Computed values

| crystal | space group | functional | G_VRH [GPa] | Young's modulus (Voigt–Reuss–Hill average) [GPa] | elastic stiffness constant C11 [GPa] | elastic stiffness constant C12 [GPa] | elastic stiffness constant C13 [GPa] | elastic stiffness constant C33 [GPa] |
|---|---|---|---|---|---|---|---|---|
| trigonal CuZnO2 | No. 156 | MACE-MPA-0 (machine-learned potential) | 25.03 | 70.49 | 170.9 | 123.9 | 97.71 | 172.4 |